Within r2SCAN, SiGe5N8 (Pm) (remark: doubtful) is found to have an orientationally averaged effective hole mass (harmonic average) of 6.428 m₀.

A sheet of GeSe (+2.4% uniaxial strain along a shortest lattice vector, other dimensions held) was studied in PBEsol, where its orientationally averaged effective hole mass (harmonic average) equals 0.151 m₀, its strain energy per atom equals 3.613 meV per atom and its uniaxial stress (tension positive) equals 1.310 N/m.

Within rev-vdW-DF2, the yttrium scandium indium nitride YSc2In2N5 (Immm) (remark: doubtful) is found to have an orientationally averaged effective hole mass (harmonic average) of 0.479 m₀.

Hf2SnSiO8 (I-4m2) (biaxially strained by +2% in the (100) plane, cell otherwise fixed) was studied in PBE (remark: doubtful), where its orientationally averaged effective hole mass (harmonic average) equals 1.691 m₀ and its strain energy per atom equals 11.28 meV per atom.

Within PBEsol, GeSc2TiO6 (R3) (biaxially strained by +2% in the (0001) plane, cell otherwise fixed) (remark: doubtful) is found to have an orientationally averaged effective hole mass (harmonic average) of 7.081 m₀.

SrPbY4O8 (Amm2) was studied in r2SCAN, where its orientationally averaged effective hole mass (harmonic average) equals 1.897 m₀.

Within PBEsol, GaAlP2 (Pmc21) (+2.4% uniaxial strain along [001]) is found to have an orientationally averaged effective hole mass (harmonic average) of 0.327 m₀, a strain energy per atom of 5.852 meV per atom and a σ_uniaxial (tensile > 0) of 3.836 GPa.

Within PBE, the gallium aluminum nitride GaAl2N3 (Cm) (uniaxially strained by -2.4% along [100]) is found to have an orientationally averaged effective hole mass (harmonic average) of 0.630 m₀, a strain energy per atom of 5.867 meV per atom and a σ_uniaxial (tensile > 0) of -7.013 GPa.

Within r2SCAN, the lead tin zirconium oxide Pb3SnZr2O9 (Cmmm) (pressurized to 12 GPa) is found to have an orientationally averaged effective hole mass (harmonic average) of 0.597 m₀.

Within rev-vdW-DF2, WMoO6 (P21/m) (+2% biaxial strain in the (001) plane) is found to have an orientationally averaged effective hole mass (harmonic average) of 1.874 m₀, a strain energy per atom of 8.517 meV per atom and an average in-plane normal stress (+ tensile, − compressive) of 5.261 GPa.

GeSi2N4 (R3m) (pressurized to 8 GPa) was studied in LDA, where its orientationally averaged effective hole mass (harmonic average) equals 0.863 m₀.

SiWO5 (Pm) (+1.5% biaxial strain in the (001) plane, other dimensions held) was studied in PBE (remark: doubtful), where its orientationally averaged effective hole mass (harmonic average) equals 3.748 m₀.

SeO2 (Pmc21) (+2% biaxial strain in the (001) plane) was studied in PBE+D3(BJ), where its orientationally averaged effective hole mass (harmonic average) equals 2.754 m₀, its strain energy per atom equals 2.287 meV per atom and its average in-plane normal stress (+ tensile, − compressive) equals 1.314 GPa.

potassium hexabromoselenate (Fm-3m) (uniaxially strained by -2% along [110]) was studied in PBEsol+D3(BJ) (remark: doubtful), where its orientationally averaged effective hole mass (harmonic average) equals 0.804 m₀.

Within revPBE+D3, Mg3Cd4HgSe8 (Pm) (+2% biaxial strain in the (010) plane, other dimensions held) is found to have an orientationally averaged effective hole mass (harmonic average) of 0.322 m₀, a strain energy per atom of 7.313 meV per atom and an average in-plane normal stress (+ tensile, − compressive) of 2.057 GPa.

Within r2SCAN, Zn2SiGeSb4 (Pc) is found to have an orientationally averaged effective hole mass (harmonic average) of 0.096 m₀.

Within LDA, Mg3SbH3 (Pm-3m) is found to have an orientationally averaged effective hole mass (harmonic average) of 0.570 m₀.

copper(I) selenide (Pn-3m) (pressurized to 1.5 GPa) was studied in PBEsol+D3 (remark: doubtful), where its orientationally averaged effective hole mass (harmonic average) equals 0.607 m₀. As measured, Cu2Se (phase not stated) at ambient pressure has a hole mass of 0.5 m_e (300 K, approximate).

Within SCAN, La2ScAlO6 (R-3) (+1.6% biaxial strain in the (0001) plane, other dimensions held) is found to have an orientationally averaged effective hole mass (harmonic average) of 1.047 m₀, a strain energy per atom of 8.263 meV per atom and an average in-plane normal stress (+ tensile, − compressive) of 7.103 GPa.

Within PBE, a freestanding sheet of WSSe (+0.8% equibiaxial in-plane strain) (remark: doubtful) is found to have an orientationally averaged effective hole mass (harmonic average) of 2.841 m₀.

hexagonal YAlO3 (P63/mmc) was studied in r2SCAN, where its orientationally averaged effective hole mass (harmonic average) equals 1.223 m₀.

Within LDA, a sheet of AuBr is found to have an orientationally averaged effective hole mass (harmonic average) of 0.511 m₀.

Within LDA, Sb4Se3S3 (Pmn21) (biaxially strained by -2.4% in the (010) plane, cell otherwise fixed) is found to have an orientationally averaged effective hole mass (harmonic average) of 1.012 m₀, a strain energy per atom of 10.85 meV per atom and an average in-plane normal stress (+ tensile, − compressive) of -3.125 GPa.

Cs2Y2S3O (Pm) was studied in PBEsol (remark: doubtful), where its orientationally averaged effective hole mass (harmonic average) equals 0.649 m₀.

Within PBEsol, the scandium indium gallium oxide ScIn2GaO6 (R3) (biaxially strained by +1.5% in the (0001) plane, cell otherwise fixed) is found to have an orientationally averaged effective hole mass (harmonic average) of 1.716 m₀, a strain energy per atom of 6.853 meV per atom and an average in-plane normal stress (+ tensile, − compressive) of 6.511 GPa.

GePb2O6 (C222) was studied in PBE (remark: doubtful), where its orientationally averaged effective hole mass (harmonic average) equals 5.365 m₀.

Within r2SCAN, CsRbPdIBr5 (Imm2) (remark: doubtful) is found to have an orientationally averaged effective hole mass (harmonic average) of 0.975 m₀.

Within LDA, HAlO2 (Cmc21) (biaxially strained by +1.6% in the (010) plane, cell otherwise fixed) (remark: doubtful) is found to have an orientationally averaged effective hole mass (harmonic average) of 1.091 m₀.

Within LDA (VWN), Sr2OI2 (Cmmm) (remark: doubtful) is found to have an orientationally averaged effective hole mass (harmonic average) of 0.546 m₀.

Zn2SnSiO6 (R3) was studied in mBJ (remark: doubtful), where its orientationally averaged effective hole mass (harmonic average) equals 2.485 m₀.

boron nitride (Fmm2) (uniaxially strained by +1.2% along [100]) was studied in r2SCAN+rVV10, where its orientationally averaged effective hole mass (harmonic average) equals 0.935 m₀, its strain energy per atom equals 3.343 meV per atom and its σ_uniaxial (tensile > 0) equals 10.28 GPa.

Within r2SCAN+D3(BJ), arsenic triiodide (R-3) (pressurized to 1 GPa) (remark: doubtful) is found to have an orientationally averaged effective hole mass (harmonic average) of 0.901 m₀.